Simulation summary

HfO2 [Pca21], Al on Hf's site next to Al on Hf's site
functional: r2SCAN
remark: the host may rearrange around Al_Hf–Al_Hf(0)
metastable acceptor level (0/-) above Ev: 0.93 eV

m-zirconia, yttrium-calcium pair (YZr–CaZr)
functional: HSE06
metastable triple acceptor level (2-/3-) above Ev: 1.12 eV
metastable triple acceptor level (2-/3-) below Ec: 4.09 eV

theta-alumina, vacancy-magnesium pair (VAl–MgAl)
functional: HSE06
remark: the host may rearrange around Mg_Al–v_Al(+1); Mg_Al–v_Al can rearrange into a lower defect
metastable donor level (+/0) above Ev: 1.36 eV
metastable donor level (+/0) below Ec: 5.21 eV